r2SCAN+SOC gives neutral antisite Ta on the Nb sublattice in NbTa2Ti5 (#42) (32-atom cell, chemical potentials of the pure elements) (remark: doubtful: it includes the strain energy of another functional's geometry) a defect formation enthalpy ΔHf of 0.01 eV.

LDA predicts that a two-dimensional structure of Al2MgSe4 (#166) (1L) has an E_form of -0.94 eV per atom.

PBEsol predicts that CaNPt (#131) has a D(E) averaged from about 0.4 eV below to about 0.4 eV above EF of 0.295 states/eV per atom.

PBEsol+DMFT predicts that Co2IrPt(11-20) surface (#166) (5.3 Å thick layer) has a maximum PM-phase persistent d-shell moment of 1.503 Bohr magnetons, a largest equal-time local magnetic moment of any d shell of 1.880 Bohr magnetons and a mass enhancement m*/m of 2.866.

PBEsol predicts that the (010) surface of Ir5Pt (Cmmm) (5.8 Å film) has a calculated band gap Eg of 0.00 eV.

LDA predicts that a neutral vacant Br site in Br4PdTl2 (#123) (28 atoms per supercell) has a total spin magnetic moment of the cell of 0.999 Bohr magnetons and a largest atomic spin magnetic moment of 0.606 Bohr magnetons.

BEEF-vdW predicts that a neutral vacant Ni site in Al3Mg2Ni (#194) (36-atom cell, chemical potentials of the pure elements) (remark: doubtful: it includes the strain energy of another functional's geometry) has a defect formation enthalpy ΔHf of 2.37 eV.

PBEsol predicts that Al5V4(001) surface (#139) (5.3 Å thick layer) has a D(E) averaged from about 0.2 eV below to about 0.2 eV above EF of 0.956 states/eV per atom.

PET-OMAD-S (machine-learned potential) gives a neutral Cu-on-S antisite (3-fold site) in ZrCuGaS3 (Cmcm) (36-atom cell, from the pure elements) a defect formation enthalpy ΔHf of 3.03 eV.

r2SCAN gives Mo substituting for Y (site 2 of 2) in Si3Y (#139) (dopant: Mo, 25%) a D(E) averaged from about 0.4 eV below to about 0.4 eV above EF of 0.371 states/eV per atom.

PBEsol gives Ga2O7V2(010) surface (#12) (8.5 Å thick layer) a surface energy per unit area of 0.91 J m⁻².

vdW-DF-cx gives Ba3Sr (Cmcm) a D(E) averaged from about 0.2 eV below to about 0.2 eV above EF of 0.861 states/eV per atom.

r2SCAN+D4 gives ordered Cd0.2Zn0.8O(100) surface (#82) (14.7 Å thick layer) an ionization potential (IP) of 6.04 eV.

HSEsol predicts that Ba5SrTiO8 (Immm) (remark: doubtful: it includes the strain energy of another functional's geometry) has a ΔE_mix vs. Fm-3m Sr6TiO8 and Fm-3m Ba6TiO8 of 11.18 meV/atom.

HSE06 predicts that a neutral N interstitial in CrHf5N6 (#10) (24-atom cell, chemical potentials of the pure elements) (remark: doubtful: it includes the strain energy of another functional's geometry) has a defect formation enthalpy ΔHf of 2.58 eV.

r2SCAN predicts that CoMg7Zn (P-6) has an atomic volume of 19.2 Å^3/atom.